Simulation summary

| Compound | Space group | System | Functional | Remark | ¹⁹F isotropic hfc constant [MHz] | Anisotropic ¹⁹F hyperfine constant b (A∥ = a + 2b) [MHz] |
|---|---|---|---|---|---|---|
| alpha-Al$_2$O$_3$ | R$\bar{3}$c | ($\mathrm{C_{O}}$ + $\mathrm{F_{O}}$) complex, charge 0, spin 1/2, about C1 symmetry, nucleus: F with 2 Al at 1.84 to 1.90 Å, part of the defect, 2.71 Å from the atom with the most spin | PBEsol on HSE06 geometries | in a test radical the isotropic part was over 25% off the all-electron value | -8.30 | 4.65 |